compound  symmetry  functional  remark  energy of formation [eV/atom]
KInS2  C2  SCAN  doubtful: it includes the strain energy of another functional's geometry  -1.05